Computed values

* C (Fd-3m), Va_{C}-Va_{C}, most stable geometry for each charge state: r²SCAN lowest principal value of the elastic dipole (positive if it expands the crystal) (charge -2, Fermi level at the valence band top) -3.3 eV, middle principal value of the elastic dipole (positive if it expands the crystal) (charge -2, Fermi level at the valence band top) 1.2 eV, highest principal value of the elastic dipole (positive if it expands the crystal) (charge -2, Fermi level at the valence band top) 1.2 eV
* wurtzite AlN with Sc on 50% of the cation sites, with the dopants confined to every second basal plane, stress-free, Al24Sc24N48 cell, single domain: LDA piezoelectric constant d31 -15.4 pm/V, piezoelectric constant d15 -3.9 pm/V
* the reaction CH3C(CH3)N* → CH3C(CH2)N* + H* on Si-terminated hexagonal MoSi2(10-11): rev-vdW-DF2 (remark: this method missed its lab check) activation barrier from the adsorbed reactant 1.20 eV
* a single Ta adatom on W(110), unreacted with the surface: GGA-PBEsol (remark: the same calculation in r2SCAN+rVV10 missed its lab check) binding energy against the free atom (positive if bound) 7.94 eV
* α-AlF3 (01-12) surface with one additional AlF3 unit on it, reaction AlBr* + F* + HBr(g) → AlBr2* + HF(g) at the added Al atom (originally bonded to 5 F), 1.92 nm^2 surface supercell: HSE06-D3(BJ)//r2SCAN+rVV10 (remark: not checked against measurements; a state may be metastable) reaction energy of the ligand's uptake 0.34 eV
* a-In–Ga–Zn–O with cation ratio In:Ga:Zn = 2:1:1, O atom (bonded to 1 In and 2 Ga; to 1 In, 2 Ga and 1 Zn without the defect; 2.22 Å from the defect) at an O vacancy holding two H (charge 0; as two H on metals; the missing O was bonded to 1 In, 1 Ga and 1 Zn; nearest metals Zn at 1.5 Å, Ga at 2.0 Å, In at 2.2 Å, Ga at 2.8 Å and Zn at 3.7 Å): r²SCAN (remark: such values missed their lab check; a learned potential made the glass) quadrupole coupling C_Q of ¹⁷O 4.93 MHz, field-gradient asymmetry η 0.62
* second transition state in the aqueous cleavage of the Sn-O bond of Sn(OH)3-OZn(OH)(H2O)2 (a cluster model of an oxide of In, Ga, Zn or Sn, such as IGZO or ITO) by HF with H3O⁺, 3 further explicit waters, etchant at 1 mol/L, its parts already together, a path on which the metal first binds the new group; at this point: 2 H transfers: B3LYP-D4/C-PCM Sn-O distance (bond to the leaving group) 2.290 Å, magnitude of the imaginary frequency 618 cm-1
* the reaction CH3CH* → CH2CH* + H* on N/Ti-terminated TiN(100): RPBE//rev-vdW-DF2 activation barrier from the adsorbed reactant 1.16 eV